Calculations on free-standing 1T-ZrS$_2$ monolayer with Cr at the Zr site with rev-vdW-DF2 (remark: a shallow level, mostly set by the cell's size; depends on the cell's size; one charge is never the lowest in HSE06 (negative U); such values missed their lab check) yield a transition level above valence band (0/-1) of 0.22 eV, a transition level below conduction band (0/-1) of 0.92 eV and a transition level relative to the vacuum level (0/-1) of -6.38 eV.

With transition-state theory on ωB97M-V//r2SCAN+rVV10, we obtain for the reaction O-H* + BCl3 → O-BCl2* + HCl on amorphous Si$_2$N$_2$O surface terminated with 1.7 NH$_2$, 3.4 OH and 3.4 NH groups per nm² (1.18 nm² cell, gas at 10 Pa) (remark: r2SCAN+rVV10 missed its lab check on sticking probabilities; a lower path may exist; a proton moves first, over the path's highest saddle; includes a surface proton's move; its edge-sharing tetrahedra may be unusually reactive; one patch of a glass that a learned potential made; the adsorbed by-product has given its proton to another atom; the slab has a lower form) a log10 of the net rate per site in s⁻¹, ignoring competing reactions (150 °C) of 4.4, a log10 of the net rate per site in s⁻¹, ignoring competing reactions (250 °C) of 4.3, a log10 of the net rate per site in s⁻¹, ignoring competing reactions (350 °C) of 4.3 and a log10 of the net rate per site in s⁻¹, ignoring competing reactions (450 °C) of 4.2.

Calculations on an O atom (bonded to 2 Ga; to 1 In and 2 Ga without the defect; 3.57 Å from the defect) at an O vacancy holding one H (charge -1; as H on metal; the missing O was bonded to 2 In and 1 Ga; nearest metals Ga at 1.9 Å, In at 2.0 Å, In at 2.2 Å, Zn at 3.3 Å and Zn at 3.4 Å) in InGaZnO$_4$ (amorphous, low density, 4.75 g/cm³) with LAK on r2SCAN geometries (remark: such values missed their lab check; a learned potential made the glass; the structure isn't a minimum in HSE06; metals trap two of the electrons, and in HSE06 such forms are almost never as stable as charge +1) yield a quadrupole coupling C_Q of ¹⁷O of -4.26 MHz.

With r²SCAN, we obtain for antipolar orthorhombic (Pbca) HfO2 with La on 6.25% of the cation sites and compensating vacancies on 1.56% of the O sites, with the dopants filling adjacent cation planes in turn, normal to the polar phase's c axis (stress-free, Hf30La2O63 cell) (remark: not checked against measurements) an energy relative to the polar Pca21 phase of -13.6 meV per formula unit.

Calculations on gaseous GaMe2(OAc)⁺ (doublet, cation of: (acetato)dimethylgallium) with ωB97X-D3(BJ) yield a O-Ga-O angle of 68 degrees.

With ωB97M-V//r2SCAN+rVV10, we obtain for HfBr$_4$ on the diamond (100) (2×1) reconstructed surface with each dimer atom capped by one H (coverage 0.99 per nm², intact) (remark: not checked against measurements) an adsorption energy (negative if bound) of -0.54 eV.

Calculations on SiCl$_3$CH$_3$* dissociation into CH$_3$* and SiCl$_3$* on W(110) with harmonic transition-state theory on RPBE//rev-vdW-DF2 (remark: the path may rise further; only an estimate, as no saddle converged; further bonds break past the saddle; the reactant is unbound in this method, so this means little) yield a log10 of the forward rate constant in s⁻¹ (200 °C) of 10.7, a log10 of the forward rate constant in s⁻¹ (300 °C) of 11.0 and a log10 of the forward rate constant in s⁻¹ (400 °C) of 11.1.

With rev-vdW-DF2, we obtain for the reaction cyclo[CH2CH2CHCHCH]* → CpH* + H* on Al-terminated γ-TiAl(110) a C-H distance in the transition state (breaking bond) of 1.54 Å, a magnitude of the transition state's imaginary frequency (rigid slab) of 1111 cm-1, a net Bader charge on the adsorbate in the transition state of -0.98 e and a zero-point correction to the forward barrier of -0.19 eV.

Calculations on the gas-phase dissociative ionization e⁻ + TiCl3(OAc) → TiCl2(OAc) + Cl⁺ + 2 e⁻ with r2SCAN-D4//ωB97X-D3(BJ) (remark: not checked against measurements) yield a thermochemical threshold energy at 0 K of 16.68 eV.

Calculations on the reaction Si-O + HF → Si-F + H-O of one molecule with one Si-O bond in porous low-k organosilicate glass (SiCOH) with two methyl groups per three Si atoms (simulated as Si$_{27}$C$_{18}$O$_{45}$H$_{54}$) (at one 1.62 Å bond picked as typical, with the attacked Si bonded to 3 O and 1 C, and the leaving O to 2 Si at an angle of 141° to the bond) with transition-state theory on r2SCAN+rVV10 (remark: not checked against measurements; the glass is a bond-switching model; no tunnelling or back reaction) yield a log10 of the prefactor in s⁻¹ (including the zero-point term, 900 °C) of 11.9.

Calculations on the gas-phase fragmentation of precursor ion [SO$_2$Br$_2$]⁺ to rearranged product ion [SO$_2$Br]⁺ by neutral loss of Br with ωB97M-V//ωB97X-D3(BJ) (remark: not checked against measurements) yield a dissociation energy at 0 K of 0.36 eV.

Calculations on La on Ta's site in B-Ta2O5 (C2/c) with r2SCAN with HSE06 band edges (remark: less sure for a partly filled d or f shell; the carriers may be the host's own; a charge may not be stable; the host's gap is unsure) yield a transition level above valence band (+4/+2) of 0.61 eV and a transition level below conduction band (+4/+2) of 4.13 eV.

With r²SCAN, we obtain for the nearest metal to an H on metal at interstitial H (charge -1) in amorphous oxide with a metal composition of In:Ga:Zn = 1:1:2 (remark: such values missed their lab check; a learned potential made the glass; some sites include a lasting rearrangement of the glass; most sites probably have a lower form) a size of the quadrupole coupling C_Q of ⁷¹Ga (mean over 5 sites where that is Ga) of 17.1 MHz, a size of the quadrupole coupling C_Q of ⁷¹Ga (lowest of 5 sites where that is Ga) of 16.0 MHz, a size of the quadrupole coupling C_Q of ⁷¹Ga (highest of 5 sites where that is Ga) of 19.6 MHz and a scatter (1σ) of the size of the quadrupole coupling C_Q of ⁷¹Ga (over 5 sites where that is Ga) of 1.5 MHz.

Calculations on the reaction Ni(CO)4 → Ni(CO)3* + CO* (dissociative adsorption) on bare Ir(111) (1.02 nm² cell) with RPBE//r2SCAN+rVV10 (remark: not checked against measurements) yield an adsorption energy before reaction (negative if bound) of -1.85 eV and a reaction energy (from the separated reactants to the product) of -2.36 eV.

Calculations on CrB-type BTa with LAK (remark: not checked against measurements) yield a product ρλ of resistivity and mean free path (constant mean free path, along a) of 19.4 ×10⁻¹⁶ Ω m², a product ρλ of resistivity and mean free path (constant mean free path, along b) of 13.2 ×10⁻¹⁶ Ω m², a product ρλ of resistivity and mean free path (constant mean free path, along c) of 13.1 ×10⁻¹⁶ Ω m² and a product ρλ of resistivity and mean free path (constant mean free path, averaged over directions) of 14.7 ×10⁻¹⁶ Ω m².

Calculations on a Si dangling bond (backed by three Si, a centre of the Pb family) with N in place of the Si near the interface of SiO$_2$ on Si$_{0.75}$Ge$_{0.25}$(110) strained to the silicon lattice (0.8 Å into the Si0.75Ge0.25 from interface 2) with r²SCAN (remark: one site in one model; not checked against measurements) yield a passivation reaction energy (negative if exothermic) exchanging atoms with N2 molecules and Si (Fermi level at mid-gap of Si0.75Ge0.25) of -1.53 eV.

Calculations on the gas-phase reaction BMe2(NiPr2) → BHMe2 + iPrN=CMe2 with transition-state theory on PBE0-D3(BJ) (remark: not checked against measurements) yield a log10 of the high-pressure rate constant in s⁻¹ (200 °C) of -9.2, a log10 of the high-pressure rate constant in s⁻¹ (300 °C) of -5.2 and a log10 of the high-pressure rate constant in s⁻¹ (400 °C) of -2.3.

With r2SCAN+rVV10, we obtain for an N atom (in C2H8NSi; bonded to 2 C and Si, and to Si of the surface) of reacted SiH3(NMe2) (split into C2H8NSi (on Co and Si) and H (on Co and Si)) on bare CoSi2(111), ending in a Si-Co-Si trilayer (coverage 0.91 per nm²) (remark: other products may be lower) a bond length N-C of 1.48 Å, a bond length N-Si of 1.89 Å, a bond length N-Si (to the surface) of 1.94 Å and a height above the adsorbate-free surface's top heavy atom of 2.0 Å.

With optB88-vdW//rev-vdW-DF2, we obtain for SiI$_2$OCH$_3$ surface species on a NbSi$_2$(10$\bar{1}$2) slab with silicon termination (remark: the same calculation in rev-vdW-DF2 missed its lab check; some starts fell apart, so it may be short-lived) a formation energy (against CH4(g), H2O(g), SiH4(g), HI(g) and H2(g)) of -2.69 eV.

Calculations on a C atom (in C12H30HfN3; bonded to 3 H and C; one of 6 alike) of the adsorbed product of the step O-H* + Hf(NEt2)4 → O-Hf(NEt2)3* + HNEt2 on hydroxylated α-Al$_2$O$_3$(0001) termination with 15.3 μ-OH/nm² (coverage 0.73 per nm²) with PBEsol ΔSCF on r2SCAN+rVV10 geometries (remark: not checked against measurements; the product may have lower forms) yield a core-level C 1s binding-energy shift (relative to C bonded to 3 H and C in gaseous Hf(NEt2)4) of -1.25 eV.

Calculations on a regular O atom near the interface of amorphous Al2O3 on amorphous InGaZnO4 (3.1 Å into the amorphous Al2O3 from interface 2, total charge +1, reaction: O-H → H on another O, sought towards the channel's middle) with r²SCAN (remark: one path at one site in one model; may include a change elsewhere in the stack; an end point may not be fully relaxed; not checked against measurements) yield a forward barrier of 0.09 eV.

Calculations on gaseous NbOBr⁻ (quartet, anion of: bromooxoniobium) with PBE0-D3(BJ)//ωB97X-D3(BJ) (remark: the doublet is spin-contaminated, so the true gap may differ much) yield an electronic energy of the doublet relative to the quartet of 0.40 eV.

Calculations on a Pca2_1 ZrO$_2$ (100) slab in vacuum (6 cation layers) (polar axis c, 1×2 cell, bare, doped with 2 N for O and 1 O vacancy per 51 Å² cell, dopants in the outermost cation layer) with one-shot HSE06 on r2SCAN+rVV10 orbitals and geometries (remark: the same calculation in r2SCAN+rVV10 missed its lab check; the doped film is only metastable; the doped film is only metastable with the dopants in the middle) yield a segregation energy from the film's middle (negative if favorable) of -0.356 eV per N.

With r2SCAN+rVV10, we obtain for monoclinic Hf$_{0.5}$Zr$_{0.5}$O$_2$, space group P21/c, with Ga on 3.12% and Ta on 3.12% of cation sites (stress-free, one quasi-random Hf15Zr15GaTaO64 cell) a monoclinic angle of 99.0 degrees and a volume per cation site of 34.45 Å³.